Simulation summary

1. Al5Ba4 in P6_3/mmc: r2SCAN meta-GGA volume 32.1 Å³ per atom
2. Ta4Cu2O11 in C2/c: r2SCAN meta-GGA electron polaron mass 3.3 m_e
3. ZnAuCuNb in P4mm, 197Au Mössbauer spectrum: r2SCAN meta-GGA quadrupole splitting (Au) -0.75 mm/s, field gradient Vzz (Au) -7.07 ×10²¹ V/m², field gradient's asymmetry (Au) 0.00
4. Mg4CdTe5 in P3m1, holes: r2SCAN+SOC highest power factor over relaxation time (with a coefficient of at least 100 microvolt per K, 300 K) 1.4 ×10¹⁰ W/(m K² s), highest power factor over relaxation time (with a coefficient of at least 100 microvolt per K, 600 K) 4.6 ×10¹⁰ W/(m K² s), highest power factor over relaxation time (with a coefficient of at least 100 microvolt per K, 900 K) 10 ×10¹⁰ W/(m K² s)
5. Ca2BiO2(AsO4) in Cmc21, Ca on Bi's site, in the growth that favours it most: r2SCAN with HSE06 band edges formation energy with Fermi level at valence band top (charge 0) 0.97 eV
6. alpha-quartz SiO2 in P3221, Al on Si's site next to C on O's site: HSE06 hybrid DFT binding energy (positive if they attract) (Al_Si(-1) + C_O(-1) → Al_Si–C_O(-2)) -1.38 eV
7. perovskite ScYO3, O self-interstitial: r2SCAN with HSE06 band edges unpaired electrons (charge +2) 2
8. W2CrKO8 in P-3m1: r2SCAN+SOC magnetic anisotropy constant 0.35 MJ/m³, magnetic anisotropy energy 0.42 meV per magnetic atom
9. Ba3Ga2Sb4 in C2/m: HSE06+SOC undoped Seebeck coefficient (300 K) -8 μV/K, undoped Seebeck coefficient (900 K) 0 μV/K
10. Sb24Te26Se22S28 glass (at.%): r2SCAN with HSE06's shift calculated Tauc gap 1.132 eV, refractive index at 1550 nm 3.232
11. GaY3N in Cmcm: r2SCAN meta-GGA resistivity times mean free path along worst axis 160 ×10⁻¹⁶ Ω m²
12. In2GeS4 in Pnma: HSE06+SOC undoped conductivity over relaxation time (600 K) 1.3e-05 ×10¹⁸ per Ω m s
13. TiCr2BiO8 in Cmmm: HSE06 hybrid DFT sizes of the largest moments within atomic spheres (Cr) 2.34 μB, sizes of the largest moments within atomic spheres (O) 0.35 μB
14. O66.67Ti33.33 glass, Co substitutional on Ti: HSE06 hybrid DFT (remark: this method failed its lab check; a learned potential made the glass; the carrier often lies away from the defect) standard deviation over sites of the transition level above valence band (-2/-3) 0.09 eV
15. MgBiIO6 in P312: r2SCAN meta-GGA widest phonon gap 16 cm-1
16. Fe3V2Ge in P6_3/mmc: r2SCAN+SOC orbital moments (spins along c, Fe) 0.044 μB, orbital moments (spins along a, Fe) 0.046 μB
17. Al3AuHf4 in Pmm2: r2SCAN meta-GGA field gradient Vzz (Au) 38.4 ×10²¹ V/m², field gradient's asymmetry (Au) 0.00, quadrupole coupling size (Au) 507 MHz, highest NQR line (Au) 254 MHz
18. Tm on Ga2AsSb(001): r2SCAN with HSE06 band edges (remark: this method failed a lab check: a barrier's change between two contacts on one III–V crystal; this method failed a lab check: a barrier's change between two nitrides or other such compounds on Si or Ge; 4f levels left out) electron barrier -0.17 eV, hole barrier 0.58 eV
19. IrRh3Ca2As4 in P-4m2, 193Ir Mössbauer spectrum: r2SCAN meta-GGA quadrupole splitting (Ir) -0.48 mm/s, field gradient Vzz (Ir) -3.14 ×10²¹ V/m², field gradient's asymmetry (Ir) 0.00
20. Rh2IrS6 in C2/m, 193Ir Mössbauer spectrum: r2SCAN meta-GGA quadrupole splitting (Ir) -2.34 mm/s, field gradient Vzz (Ir) -13.6 ×10²¹ V/m², field gradient's asymmetry (Ir) 0.84
21. Nb2VCo9 in P4/mmm: r2SCAN+SOC magnetic anisotropy constant -0.20 MJ/m³, magnetic anisotropy energy -0.018 meV per magnetic atom
22. GeAt4O12 in P-1, W on At's site, site 2i at 0.49 0.78 0.73, in equilibrium with the phases into which the crystal would decompose: r2SCAN with HSE06 band edges formation energy with Fermi level at valence band top (charge +1) -1.24 eV, formation energy with Fermi level at valence band top (charge 0) 1.19 eV, formation energy with Fermi level at valence band top (charge -1) 3.04 eV
23. NiGa2S4 in C2: r2SCAN meta-GGA mean electron effective mass 2.80 electron masses
24. IrMoSe4 in P1: r2SCAN+rVV10 shifted to the HSE06 gap calculated onset above band gap 0.07 eV, onset of direct absorption at 10 per μm 1.72 eV, direct absorption at 589 nm 19 per μm, efficiency of an ideal solar cell 0.5 μm thick by direct absorption 31.2 %